First-principles data

[r²SCAN] a-InGaZnO₄, In atom (bonded to 5 O and 1 H; to 6 O without the defect; 2.21 Å from the defect) at an O vacancy holding one H (charge +1; as H on metal; the missing O was bonded to 3 In and 1 Zn; nearest metals In at 2.1 Å, In at 2.3 Å, In at 2.4 Å, Zn at 2.4 Å and Zn at 3.0 Å) (remark: not checked against measurements; a learned potential made the glass; without the cell's charged background, about 0.2 eV higher per unit of positive charge; with the core hole its sign may differ): initial-state In 1s binding energy relative to the average for indium in the defect-free film = 0.17 eV, initial-state chemical shift of the In 1s XPS binding energy from the same atom's defect-free value = 0.49 eV